Calculated properties

non-crystalline HfO₂ with 6.7 surface OH groups per square nanometer, Hf(NO3)4 adsorbed, 1.19 nm² supercell | transition-state theory on rev-vdW-DF2//r²SCAN+rVV10 (remark: not checked against measurements; a lower, reacted state exists; one patch of a glass that a learned potential made) | Arrhenius activation energy Ea,des for desorption of the intact molecule, T = 250 °C: 1.93 eV | base-10 logarithm of the rate constant for desorption of the intact molecule in s⁻¹ at 150 °C: -2.4 | base-10 logarithm of the rate constant for desorption of the intact molecule in s⁻¹ at 250 °C: 2.0 | base-10 logarithm of the rate constant for desorption of the intact molecule in s⁻¹ at 350 °C: 5.0 | base-10 logarithm of the rate constant for desorption of the intact molecule in s⁻¹ at 450 °C: 7.2
gaseous AsO2I, name: iododioxoarsenic | ωB97M-V//ωB97X-D3(BJ) (remark: not checked against measurements) | vertical ionization energy: 10.98 eV | AIE: 10.83 eV | adiabatic electron affinity EA_ad: 3.11 eV
amorphous SiO₂ surface with 4.1 F atoms per nm², reaction HfCp(NMe2)3 → Hf(C5H5)(NMe2)2* + NMe2* (opening one of the surface's Si-O bonds; HfCp(NMe2)3 = (cyclopentadienyl)tris(dimethylamido)hafnium), 1.45 nm² supercell | optB88-vdW//r²SCAN+rVV10 (remark: not checked against measurements; one patch of a glass that a learned potential made; the slab has a lower form) | reaction energy to the adsorbed products, relative to the separated reactants: -1.81 eV
Al adatom on Al-terminated L12 Al3Lu(110), bulk-terminated, minimum-surface-energy termination | PBEsol + transition-state theory with r²SCAN vibrations (remark: the same calculation in r2SCAN missed its lab check on pure metals' adatoms; this ideal face wouldn't be stable in equilibrium) | log10 of the defect diffusivity along [001] in cm²/s at 300 °C: -9.7
CaPtSi (P21/c), r2SCAN structure, axes b < a < c | LAK | ρλ product (constant mean free path, from the direction-averaged conductivity): 38.5 ×10⁻¹⁶ Ω m²
H_Se in free-standing monolayer InSe | rev-vdW-DF2 | ground-state charge for electron chemical potential at midgap: 1 e
amorphous Si3N4 with 4.3 NH2 and 4.3 NH per nm², reaction Hhfac → hfac* + H* (by O-H scission, opening one of the surface's Si-N bonds; Hhfac = hexafluoroacetylacetone (enol)), 1.16 nm² cell, gas at 10 Pa | transition-state theory on optB88-vdW//r²SCAN+rVV10 (remark: r2SCAN+rVV10 missed its lab check on sticking probabilities; its edge-sharing tetrahedra may be unusually reactive; one patch of a glass that a learned potential made; the product can fall back, so it assumes a further step that takes 1 s; the slab has a lower form; with estimated vibrations) | log10(net TOF / s⁻¹) at 150 °C, without competing reactions: -3.4 | log10(net TOF / s⁻¹) at 250 °C, without competing reactions: -5.4 | log10(net TOF / s⁻¹) at 350 °C, without competing reactions: -6.7 | log10(net TOF / s⁻¹) at 450 °C, without competing reactions: -7.7
hydrolysis of the Ge–H bond in the germanium cluster model Ge(GeH₃)₂F–H in aqueous solution, model with 3 extra explicit waters, reacting associatively in pure water | LC-ωPBE-D3(BJ)/SMD//B3LYP-D4 (remark: this method missed its lab check; no saddle was found, so a constrained structure stands in for it) | G_rel of the 1st TS (forming Ge–O bond, 25 °C, zero at separated reactants): 22.9 kJ/mol